1. α-cristobalite SiO2(101) with 4.9 single silanols per nm², etch step (*O)2SnF2 + HF(g) → (*O)SnF3···*OH (HF adding across the Sn-O back bond; once the site has reacted with 1 HF; Sn in place of the reacting Si atom; the site also has a dative bond to *OH), 1.63 nm² cell: rev-vdW-DF2//r2SCAN+rVV10 (remark: not checked against measurements) adsorption energy before reaction (negative if bound) -0.52 eV, reaction energy (from the separated reactants to the product) -0.65 eV, reaction energy (from the separated reactants to the product, at the best site found) -0.74 eV
2. GaN, Ni dopant on a Ga site, charge 0, spin 3/2, about C3v symmetry, nucleus: N with 1 Ni at 1.95 Å and 3 Ga at 1.95 Å, 1.95 Å from the atom with the most spin, mean of 4 alike: hybrid DFT (HSE06) net p spin on the atom (in its PAW sphere) 0.143 electrons
3. MoO(C6H6) on Mo(110): rev-vdW-DF2 shortest bond from adsorbate Mo to surface Mo 2.43 Å, shortest bond from adsorbate C to surface Mo 2.17 Å, shortest bond from adsorbate O to surface Mo 2.10 Å, Mo-C bond length within the adsorbate 2.40 Å, longest C-C bond length within the adsorbate 1.48 Å, Mo-H bond length within the adsorbate 2.03 Å
4. monoclinic HfO2, O vacancy neighboring a F dopant on an O site, on the O site with 4 Hf neighbours at a mean 2.20 Å and the O site with 3 Hf neighbours at a mean 2.08 Å, net spin 1 μB at charge 0 and 0 μB at charge -1: HSE06 + one-dimensional multiphonon theory (remark: near or past the s-wave limit, so it only shows fast capture; such values missed their lab check badly, and real capture can be far faster) direct multiphonon capture cross-section at 300 K (electron capture at charge 0) 8e-15 cm², direct multiphonon capture cross-section at 150 K (electron capture at charge 0) 1.1e-14 cm², direct multiphonon capture cross-section at 450 K (electron capture at charge 0) 7e-15 cm², direct multiphonon capture coefficient at 300 K (electron capture at charge 0) 7.5e-08 cm³/s, activation energy of the capture cross-section near 300 K (electron capture at charge 0) -0.01 eV
5. clean Ru(0001), reaction Ta(NMe2)5 → C10H29N5Ta* + H* (by C-H scission; Ta(NMe2)5 = pentakis(dimethylamido)tantalum) at a full inhibitor layer of bis(dimethylamino)dimethylsilane (bound by SiMe2(NMe2)2 → SiC6H17N2* + ½ H2; 1.9 per nm²), 1.57 nm² cell, gas at 10 Pa: transition-state theory on optB88-vdW//r2SCAN+rVV10 (remark: not checked against measurements; an unconfirmed saddle; the inhibitors move aside, over an unknown barrier; with estimated vibrations) Arrhenius activation energy of the reaction from the adsorbed state (250 °C) 1.45 eV, log10 of the rate constant of the reaction from the adsorbed state in s⁻¹ (250 °C) -4.4, log10 of the reaction probability per collision (250 °C) -16.3
6. H2 interstitial in amorphous InGaZnO4 with a low mass density of 5.24 g cm⁻³, Fermi level at the conduction band minimum, against H2 gas: HSE06 (relaxed in HSE06) (remark: a learned potential made the glass; not checked against measurements) standard deviation over sites beside voids of the formation energy (charge 0, where H2 stays whole) 0.03 eV
7. otherwise H-passivated Si(001)-2×1 surface, reaction GeH4(g) → GeH3* + H* (dissociative adsorption; GeH3 goes to the Ge atom and H to the Si atom) at the two atoms of one dimer (bare Si and bare Ge), 2.36 nm² cell: transition-state theory on RPBE//r2SCAN+rVV10 (remark: r2SCAN+rVV10 missed its lab check on barriers) log10 of the rate of crossing the barrier in s⁻¹ (from the gas at 1 Torr, per free site, 400 °C) -0.8, log10 of the rate of crossing the barrier in s⁻¹ (from the gas at 1 Torr, per free site, 600 °C) 0.1, log10 of the rate of crossing the barrier in s⁻¹ (from the gas at 1 Torr, per free site, 800 °C) 0.7, log10 of the rate of crossing the barrier in s⁻¹ (from the gas at 1 Torr, per free site, 1000 °C) 1.2
8. AlCl3 adsorbed on hydroxylated MgO(111), with 13.1 bridging OH per nm², coverage 1.09 per nm², intact: ωB97M-V//r2SCAN+rVV10 (remark: not checked against measurements; counts from the monomer, though the vapour can be largely dimers) adsorption energy (negative if bound) -2.95 eV
9. clean Al(111), C atom (in C2H6N; bonded to 3 H and N; one of 2 alike) of the adsorbed product of the step SiMe3(NMe2) → SiMe3* + NMe2*, coverage 0.91 per nm²: r2SCAN ΔSCF on r2SCAN+rVV10 geometries (remark: not checked against measurements; the product may have lower forms) core-level C 1s binding-energy shift (relative to C bonded to 3 H and N in gaseous SiMe3(NMe2), after adding the adsorbate-free surface's work function) -1.80 eV, initial-state part of the C 1s shift (relative to C bonded to 3 H and N in gaseous SiMe3(NMe2), after adding the adsorbate-free surface's work function) 0.34 eV, final-state (screening) part of the C 1s shift (relative to C bonded to 3 H and N in gaseous SiMe3(NMe2), after adding the adsorbate-free surface's work function) -2.14 eV
10. reaction C2H2* → 2 CH* on Ni-terminated δ-Ni2Si(100) (axes b < a < c): rev-vdW-DF2 (remark: this method missed its lab check; the saddle has no imaginary mode on a rigid slab; the surface itself rearranges; the barrier may be too low, as DFT didn't follow the whole path) activation barrier from the adsorbed reactant 1.61 eV, energy of the transition state relative to the gas-phase reactant -0.47 eV
11. Hf on W's site beside an adatom of H in free-standing monolayer 2H-WS2: hybrid DFT (HSE06) (remark: the same atoms are lower as another defect; such sites, shapes and spins missed their lab check) distance from the Hf atom to its nearest neighbour, S (charge +1) 2.48 Å, Bader charge of the Hf atom (charge +1) 1.97 e, distance from the H atom to its nearest neighbour, S (charge +1) 1.35 Å, height of the H atom above the sheet's outer atomic plane (charge +1) 1.25 Å, Bader charge of the H atom (charge +1) 0.10 e, net spin moment (charge 0) 1 μB
12. substrate-free ZrO2 film with a thickness of 8 cation layers, cut parallel to the (011) plane of the polar Pca21 crystal, polar axis c, with 1 × (O replaced by NH) on each face per 38 Å² cell, faces named by its polarization as cut: r2SCAN+rVV10 (remark: not checked against measurements; the film left that phase as it relaxed, and what it became depends on the search; sensitive to the arrangement of H; the k-mesh can miss a band edge) ionisation energy (polarization's positive face) 5.46 eV, ionisation energy (polarization's negative face) 5.45 eV, electron affinity (polarization's positive face) 1.73 eV, electron affinity (polarization's negative face) 1.72 eV, theoretical band gap (counting any surface states) 3.73 eV
13. rutile TiO2 with 1 Hf for Ti in 8 formula units, (110) film clamped to the lattice of RuO2, space group Cm, the ideal rutile cell's axes a ≤ b: PBEsol on r2SCAN+rVV10 geometries (remark: this method missed its lab check; for one orientation of the dopants; its symmetry isn't settled) optical permittivity along a 7.19, optical permittivity along b 7.19, optical permittivity along c 8.11
14. Al3Sc in No. 221, Cr dopant on a Sc site: DFT (r2SCAN) (remark: not checked against measurements) solution energy (against bulk Cr and bulk Sc) 1.99 eV
15. Si, substitutional Ru: DD-RSH-CAM distance from the Ru atom to its nearest neighbour, Si (charge 0) 2.30 Å, displacement of the Ru atom from the lattice site (charge 0) 0.06 Å
16. Rh in No. 225, [011]-oriented step edge on the (100) face, unreconstructed, one layer high, from the vicinal (5 -1 1) surface with terraces 6.7 Å wide: r2SCAN+rVV10 on rescaled PBEsol geometries (remark: this method missed its lab check) step formation energy per period 217 meV, step formation energy per length 81.0 meV/Å